DFT results

WMn2Sn (Fm-3m, cubic) by r2SCAN => mean Fermi velocity ⟨vF⟩ 2.953 10⁵ m/s
Ti2SeS (Imm2, orthorhombic) by PBEsol (remark: doubtful) => mean Fermi velocity ⟨vF⟩ 2.481 10⁵ m/s
CoPd3 (Pm-3m, cubic) by AM05 (remark: doubtful) => mean Fermi velocity ⟨vF⟩ 2.117 10⁵ m/s
NbMo2 (P-3m1) by PW91 (remark: doubtful) => mean Fermi velocity ⟨vF⟩ 7.353 10⁵ m/s
Ti2SiGe (P-6m2) by PBEsol => mean Fermi velocity ⟨vF⟩ 3.028 10⁵ m/s
LiPt (P-6m2) by LDA => mean Fermi velocity ⟨vF⟩ 9.022 10⁵ m/s
EuSrO2 (P4/mmm, tetragonal) by PBE => mean Fermi velocity ⟨vF⟩ 1.124 10⁵ m/s, highest spin moment of any atom 6.609 μ_B
tin antimonide (P4/mmm, tetragonal) by PW91 (remark: doubtful) => mean Fermi velocity ⟨vF⟩ 11.29 10⁵ m/s
hcp Ni (P63/mmc) by r2SCAN (remark: doubtful) => mean Fermi velocity ⟨vF⟩ 2.424 10⁵ m/s
In2CO (R3m, rhombohedral) by PBEsol (remark: doubtful) => mean Fermi velocity ⟨vF⟩ 3.667 10⁵ m/s
BaAu2 (P6/mmm) by PBE+D3(BJ) => mean Fermi velocity ⟨vF⟩ 6.890 10⁵ m/s
PtTe2 (P-3m1) by AM05 (remark: doubtful) => mean Fermi velocity ⟨vF⟩ 5.433 10⁵ m/s
InGaBi2 (P-4m2, tetragonal) by PBEsol => mean Fermi velocity ⟨vF⟩ 6.847 10⁵ m/s
L11 NiCu by PBEsol => mean Fermi velocity ⟨vF⟩ 3.514 10⁵ m/s
RuOCl2 (Immm, orthorhombic) by PBE+D3(BJ) => mean Fermi velocity ⟨vF⟩ 7.005 10⁵ m/s
MoSiC2 (P3m1, trigonal) by r2SCAN => mean Fermi velocity ⟨vF⟩ 3.828 10⁵ m/s
ZrTiN2 (P-6m2, hexagonal) by r2SCAN (remark: doubtful) => mean Fermi velocity ⟨vF⟩ 4.291 10⁵ m/s
PdAu (R-3m, rhombohedral) by PBEsol => mean Fermi velocity ⟨vF⟩ 4.903 10⁵ m/s
HfZrN2 (P-6m2, hexagonal) by AM05 (remark: doubtful) => mean Fermi velocity ⟨vF⟩ 5.754 10⁵ m/s
GaAl (Aem2, orthorhombic) by LDA (remark: doubtful) => mean Fermi velocity ⟨vF⟩ 7.017 10⁵ m/s
Ag (Fm-3m) by PBE => mean Fermi velocity ⟨vF⟩ 14.32 10⁵ m/s